Simulation summary

Calculations on the V(O)–N(O) pair in cubic yttrium(III) oxide (Ia-3) (C1 geometry, q = -1) with RPBE at r2SCAN's lattice yield a mean N–Y distance (defect N to 3 Y neighbours) of 2.220 angstrom.